Computed values

[DD-RSH-CAM] rutile MgF2 (P42/mnm), substitutional B on the F site (remark: this charge state isn't settled): nearest-neighbour B–Mg distance, charge state -4 = 2.17 Å, displacement of B from the lattice site in charge state -4 = 1.38 Å
[DD-RSH-CAM] MgAl2O4 spinel (Fd-3m), substitutional B on the O site (remark: this charge state isn't settled): nearest-neighbour B–Mg distance, charge state 0 = 2.16 Å, displacement of B from the lattice site in charge state 0 = 0.28 Å, nearest-neighbour B–Al distance, charge state -1 = 2.06 Å, displacement of B from the lattice site in charge state -1 = 0.20 Å, nearest-neighbour B–Al distance, charge state -2 = 2.00 Å, displacement of B from the lattice site in charge state -2 = 0.15 Å